Calculated properties

| Compound | Symmetry | Case | Method | Result |
|---|---|---|---|---|
| BaLa2Th(BO3)4 | P-1 | temperature: 300 | r2SCAN meta-GGA | lattice thermal conductivity along the most conductive direction at 300 K (r2SCAN) 2.27 W/m·K; κL (avg., isotopically pure, 300 K, r2SCAN-BTE) 2.25 W/m·K; four-phonon (4ph) share of scattering among the phonons responsible for heat transport at 300 K from the Peierls–Boltzmann equation in r2SCAN 10.8 %; mean free path above which phonons carry half of the heat at 300 K (Boltzmann transport, r²SCAN) 25.7 nm; phononic thermal conductivity κph parallel to the crystallographic a axis at 300 K from the BTE at the r2SCAN level 2.05 W/m·K; lattice thermal cond. κ_latt ∥ b (T = 300 K, r2SCAN, Boltzmann eq.) 1.99 W/m·K |
| Sc2WO6 | P42/mnm | - | r2SCAN meta-GGA | lattice thermal conductivity along the most conductive direction at 300 K (r2SCAN) 10.43 W/m·K |
| lead aluminate | Ama2 | temperature: 300 | r2SCAN meta-GGA | lattice thermal conductivity along the most conductive direction at 300 K (r2SCAN) 2.86 W/m·K; κL (avg., isotopically pure, 300 K, r2SCAN-BTE) 2.26 W/m·K; four-phonon (4ph) share of scattering among the phonons responsible for heat transport at 300 K from the Peierls–Boltzmann equation in r2SCAN 21.8 %; mean free path above which phonons carry half of the heat at 300 K (Boltzmann transport, r²SCAN) 2.5 nm; phononic thermal conductivity κph parallel to the crystallographic a axis at 300 K from the BTE at the r2SCAN level 1.99 W/m·K; lattice thermal cond. κ_latt ∥ b (T = 300 K, r2SCAN, Boltzmann eq.) 2.86 W/m·K |
| LaMg2VN4 | P3121 | temperature: 300 | r2SCAN meta-GGA | lattice thermal conductivity along the most conductive direction at 300 K (r2SCAN) 3.21 W/m·K; κL (avg., isotopically pure, 300 K, r2SCAN-BTE) 3.22 W/m·K; four-phonon (4ph) share of scattering among the phonons responsible for heat transport at 300 K from the Peierls–Boltzmann equation in r2SCAN 7.9 %; mean free path above which phonons carry half of the heat at 300 K (Boltzmann transport, r²SCAN) 46.7 nm; phononic thermal conductivity κph parallel to the crystallographic a axis at 300 K from the BTE at the r2SCAN level 3.20 W/m·K; lattice thermal cond. κ_latt ∥ b (T = 300 K, r2SCAN, Boltzmann eq.) 3.20 W/m·K |
| Pb2Hf7O16 | R-3 | temperature: 300 | r2SCAN meta-GGA | lattice thermal conductivity along the most conductive direction at 300 K (r2SCAN) 2.48 W/m·K; κL (avg., isotopically pure, 300 K, r2SCAN-BTE) 2.32 W/m·K; four-phonon (4ph) share of scattering among the phonons responsible for heat transport at 300 K from the Peierls–Boltzmann equation in r2SCAN 10.6 %; mean free path above which phonons carry half of the heat at 300 K (Boltzmann transport, r²SCAN) 19.8 nm; phononic thermal conductivity κph parallel to the crystallographic a axis at 300 K from the BTE at the r2SCAN level 2.24 W/m·K; lattice thermal cond. κ_latt ∥ b (T = 300 K, r2SCAN, Boltzmann eq.) 2.24 W/m·K |
| TlLa2VMo2O12 | C2/c | temperature: 300 | r2SCAN meta-GGA | lattice thermal conductivity along the most conductive direction at 300 K (r2SCAN) 1.29 W/m·K; κL (avg., isotopically pure, 300 K, r2SCAN-BTE) 1.15 W/m·K; four-phonon (4ph) share of scattering among the phonons responsible for heat transport at 300 K from the Peierls–Boltzmann equation in r2SCAN 13.3 %; mean free path above which phonons carry half of the heat at 300 K (Boltzmann transport, r²SCAN) 4.5 nm; phononic thermal conductivity κph parallel to the crystallographic a axis at 300 K from the BTE at the r2SCAN level 1.26 W/m·K; lattice thermal cond. κ_latt ∥ b (T = 300 K, r2SCAN, Boltzmann eq.) 1.03 W/m·K |